r²SCAN+rVV10 gives wurtzite AlN in which Ti replaces 8.33% of the cations and C replaces 8.33% of the anions (zero stress, one Al$_{44}$Ti$_4$C$_4$N$_{44}$ special quasirandom structure (SQS)) an ε$_{11}$^S (static, ⊥ c) of 8.62 and a static dielectric tensor component ε$_{33}$ at fixed strain of 10.86.

DFT (LDA) predicts that wurtzite GaN with Mg on 12.5% of the cation sites and Zr on 12.5% of the cation sites (stress-free, one quasi-random Ga36Mg6Zr6N48 cell) (remark: not checked against measurements) has an ε$_{11}$^S (static, ⊥ c) of 10.69 and a static dielectric tensor component ε$_{33}$ at fixed strain of 13.76.